First-principles data

Calculations on trigonal ZrTeSe in P-3m1, No. 164 with r²SCAN+rVV10 yield a density of 5.813 g/cc, a mean nearest-neighbor separation of 2.782 Å, an a of 3.887 Å, a c of 26.00 Å and a ⟨d⟩ from the Zr site to its 6 NNs of 2.801 Å.